First-principles data

| formula | case | theory | remark | maximum Gibbs energy rise from the reactants or any minimum to a later transition state at 25 °C [kJ mol⁻¹] | log10 of the per-bond transition state theory rate in s⁻¹ at 25 °C with 1 M preformed etchant complex |
|---|---|---|---|---|---|
| Si-N bond-breaking reaction in wet etching of silicon nitride (modeled as a Si(OH)<sub>2</sub>F-NHSiH<sub>3</sub> cluster) by aqueous OH⁻ with N(CH<sub>3</sub>)<sub>4</sub>⁺ | with 3 extra water molecules treated explicitly, 1 mol L⁻¹ preassembled etchant, via an associative pathway | ωB97M-V/SMD//B3LYP-D4 | this method missed its lab check; ωB97M-V's Si-N barriers are far below those from measured etch rates | 60.6 | 2.2 |